{"formula": "AgCoPO4", "sg": "No. 2", "xc": "HSE06", "maximum absolute site-projected moment within Co spheres [Bohr magnetons]": 2.63}